DFT results

transition-state theory on r2SCAN+rVV10 run on bare Mo(110) surface, reaction Mo(CO)6 → Mo(CO)6* (between the inhibitors) at a full inhibitor layer of trimethylamine (bound by NMe3 → C3H8N* + ½ H2; 3.3 per nm²), 1.54 nm² cell, gas at 10 Pa (remark: not checked against measurements; from a constrained structure, not a true saddle; the top may be a constrained point on the way into the layer; the top may be too high; with estimated vibrations) finished: log10(A / s⁻¹) for the reaction from the adsorbed state at 250 °C = 9.4, log10[k(250 °C)/s⁻¹] for the adsorbed precursor state reacting = 11.5
transition-state theory on r2SCAN+rVV10 run on bare Cu(111) surface, reaction Hf(OiPr)4 → C12H27HfO4* + H* (by C-H scission; Hf(OiPr)4 = tetraisopropoxohafnium) at a full inhibitor layer of butanethiol (bound by BuSH → C4H9S* + ½ H2; 6.1 per nm²), 1.48 nm² cell, gas at 10 Pa (remark: not checked against measurements; a surface atom is drawn up, over an unknown barrier; from a constrained structure, not a true saddle; with estimated vibrations) finished: log10(A / s⁻¹) for the reaction from the adsorbed state at 250 °C = 12.5, log10[k(250 °C)/s⁻¹] for the adsorbed precursor state reacting = -21.0, log10 of the reactive uptake coefficient at 250 °C = -35.4
transition-state theory on r2SCAN+rVV10 run on germanium (100) surface, 2×1 dimer reconstruction, with one hydrogen atom on each dimer atom, reaction Ge-H* + PH2(tBu) → Ge-tBu* + PH3 (PH2(tBu) = (tert-butyl)phosphine), 1.28 nm² cell, gas at 10 Pa (remark: this method missed its lab check on sticking probabilities; from a constrained structure, not a true saddle; with estimated vibrations) finished: log10(A / s⁻¹) for the reaction from the adsorbed state at 250 °C = 11.9, log10[k(250 °C)/s⁻¹] for the adsorbed precursor state reacting = -7.4
transition-state theory on r2SCAN+rVV10 run on clean TiN(100) surface, reaction Ru(chd)(CO)3 → C9H7O3Ru* + H* (by C-H scission, on the surface's metal atoms; Ru(chd)(CO)3 = tricarbonyl(1,3-cyclohexadiene)ruthenium) at a full inhibitor layer of aniline (bound by aniline → C6H6N* + ½ H2; 4.5 per nm²), less one molecule per cell,, 1.78 nm² cell, gas at 10 Pa (remark: not checked against measurements; from a constrained structure, not a true saddle; with estimated vibrations) finished: log10(A / s⁻¹) for the reaction from the adsorbed state at 250 °C = 12.3, log10[k(250 °C)/s⁻¹] for the adsorbed precursor state reacting = -9.2
transition-state theory on r2SCAN+rVV10 run on bare W(110) surface, reaction Hf(NMe2)4 → Hf(NMe2)3* + NMe2* (Hf(NMe2)4 = tetrakis(dimethylamido)hafnium) at a full inhibitor layer of tris(dimethylamino)(methyl)silane (bound by SiMe(NMe2)3 → SiC5H15N2* + C2H6N*; 1.3 per nm²), 1.48 nm² cell, gas at 10 Pa (remark: not checked against measurements; the inhibitors move aside, over an unknown barrier; with estimated vibrations) finished: log10(A / s⁻¹) for the reaction from the adsorbed state at 250 °C = 8.2, log10[k(250 °C)/s⁻¹] for the adsorbed precursor state reacting = -17.8
transition-state theory on r2SCAN+rVV10 run on amorphous Si2N2O (1.7 NH2/nm², 3.4 OH/nm², 3.4 NH/nm²), reaction N-H* + RuCp2 → N-Ru(C5H5)* + CpH (RuCp2 = bis(cyclopentadienyl)ruthenium), 1.18 nm² cell, gas at 10 Pa (remark: this method missed its lab check on sticking probabilities; its edge-sharing tetrahedra may be unusually reactive; one patch of a glass that a learned potential made; the slab has a lower form; with estimated vibrations) finished: log10(A / s⁻¹) for the reaction from the adsorbed state at 250 °C = 12.4, log10[k(250 °C)/s⁻¹] for the adsorbed precursor state reacting = -9.1
transition-state theory on r2SCAN+rVV10 run on methylated amorphous SiO2 (a model of SiOCH), with 2.8 Si-CH3 and 1.4 OH per nm², carrying the product of O-H* + Mo(MeCp)(CO)2(NO) → O-Mo(CO)2(NO)* + MeCpH, reaction Mo(CO)2(NO)* + H2 → MoH(CO)2(NO)* + H* (with that H on an atom that held the fragment), 1.45 nm² cell, gas at 10 Pa (remark: not checked against measurements; one patch of a glass that a learned potential made; the slab may have a lower form; with estimated vibrations) finished: log10(A / s⁻¹) for the reaction from the adsorbed state at 250 °C = 11.9, log10[k(250 °C)/s⁻¹] for the adsorbed precursor state reacting = 3.9
transition-state theory on r2SCAN+rVV10 run on wurtzite CoO(0001) with 5.7 bridging OH per nm² (a model of cobalt's native oxide), reaction O-H* + Ru(tmm)(CO)3 → O-Ru(CO)3(tmm·H)* (Ru(tmm)(CO)3 = tricarbonyl(trimethylenemethane)ruthenium) at a full inhibitor layer of (dimethylamino)trimethylsilane (bound by SiMe3(NMe2) + H* → SiC3H9* + C2H7N; 2.8 per nm²), 1.40 nm² cell, gas at 10 Pa (remark: not checked against measurements; from a constrained structure, not a true saddle; with estimated vibrations) finished: log10(A / s⁻¹) for the reaction from the adsorbed state at 250 °C = 12.9, log10[k(250 °C)/s⁻¹] for the adsorbed precursor state reacting = -31.0